* SrCaFeGeO6 [P4/nmm]: TM magnetic moment 0.36 μB per atom
* trigonal CrMo$_{2}$O$_{8}$ [P$\bar{3}$m1, no. 164]: r²SCAN+SOC magnetic moment 0.18 μB per atom